compound  system  method  remark  result
interstitial H near the interface of HfO2 on Ga-terminated GaAs(001)  2.5 Å into the GaAs from interface 2, the lower cation-terminated (001) face of GaAs against HfO2, bonded to 1 As at charge +1, bonded to 1 Ga at charge -1  TASK  one site in one model; a metastable level in HSE06; its depth differs with its charge; the same calculation in HSE06 missed its lab check  transition level above valence band of GaAs (0/-1) 0.66 eV
regular As-As bond + 2 H, near the Al₂O₃/GaAs(001) interface, As-terminated  1.0 Å deep in GaAs, interface 1, top As-terminated GaAs(001)/Al₂O₃ interface  HSE06  one site in one model; one charge is only metastable; the passivant doesn't stay bonded at the defect; the defect moves or rebonds away from this site; its depth differs with its charge; this method missed its lab check  transition level above valence band of GaAs (+2/+1) -1.63 eV